Computed values

[DFT (PBEsol)] amorphous InGaZnO4 with 6.9 OH per nm², band of the antisymmetric W-F stretch of F bonded to W (mixed with the Ga-O stretch of OH bonded to Ga and In; 2 modes per cell) at the reacting site after the step O-H* + O-WF5* → (O)2WF4* + HF (earlier: WF6 binds at O-H and loses F as HF), 1.2 nm² cell (remark: such values missed their lab check in r2SCAN+rVV10; one small patch, and a learned potential made the glass; the product may have lower forms): harmonic wavenumber (intensity-weighted mean) = 539 cm-1
[rev-vdW-DF2] Q³ α-cristobalite SiO2(101) surface (4.9 SiOH nm⁻²), band of the O-H stretch of weakly hydrogen-bonded OH bonded to Ru and Si (one mode per cell) at the reacting site after the step Ru(chd)(CO)3 → Ru(chd)(CO)2* + CO (chd = 1,3-cyclohexadiene), 1.6 nm² cell (remark: such values missed their lab check in r2SCAN+rVV10; the product may have lower forms): harmonic wavenumber = 3510 cm-1
[HSE06 at r2SCAN's lattice] GaN, O_i, charge -2, C3v symmetry, local vibrational mode: the 3rd highest of 3 found about its light atoms, degenerate, in a phonon gap (remark: its lab check passed, but had no case like this): harmonic wavenumber = 419 cm-1
[rev-vdW-DF2] pristine Mo(110) slab, band of the symmetric Mo-F stretch of F bonded to three Mo (one mode per cell) at the reacting site before the step F* + BF2* → BF3 (earlier: BF3 dissociates at its bond to F), 1.1 nm² cell (remark: such values missed their lab check in r2SCAN+rVV10): harmonic wavenumber = 397 cm-1
[DFT (PBEsol)] clean Si(100)-p(2×2) with buckled dimers, band of the skeletal bend at N bonded to two C and Si (mixed with the motion of the slab's own bonds; one mode per cell) at the reacting site after the step HfCp(NMe2)3 → Hf(C5H5)(NMe2)2* + NMe2*, 1.2 nm² cell (remark: the product may have lower forms): harmonic wavenumber = 366 cm-1
[DFT (PBEsol)] Ru(0001) + 1/4 ML O (hcp hollows, 2×2), band of the bend of CH bonded to two C and Ru (mixed with the skeletal bend at CH bonded to two C and Ru; the 4th highest in wavenumber of 5 such; 11 modes per cell) at the reacting site after the step RuCp2 → C10H9Ru* + H* (RuCp2 dissociates at a C-H bond of a ring), 1.0 nm² cell (remark: such values missed their lab check in r2SCAN+rVV10; the product may have lower forms): harmonic wavenumber (intensity-weighted mean) = 804 cm-1
[r2SCAN+rVV10] pristine Ir(111) slab, band of the antisymmetric C-H stretch of CH3 bonded to Pt (4 modes per cell) at the reacting site after the step Pt(MeCp)Me3 → Pt(MeCp)Me2* + Me*, 1.0 nm² cell (remark: such values missed their lab check in r2SCAN+rVV10; other bonds also changed, which the equation doesn't show; the product may have lower forms): harmonic wavenumber (intensity-weighted mean) = 3103 cm-1, anharmonic wavenumber (Morse estimate) = 2971 cm-1, harmonic wavenumber with D in place of H = 2300 cm-1
[rev-vdW-DF2] O-terminated TiN(111) (a full O layer at the next N sites) with H on 1/3 of the O atoms, band of the antisymmetric Si-C stretch of CH3 bonded to Si (mixed with the rock of CH3 bonded to Si; 2 modes per cell) at the reacting site after the step O-H* + SiMe3(NMe2) → O-SiMe3* + HNMe2, 0.9 nm² cell (remark: such values missed their lab check in r2SCAN+rVV10; an idealized termination; the product may have lower forms): harmonic wavenumber (intensity-weighted mean) = 671 cm-1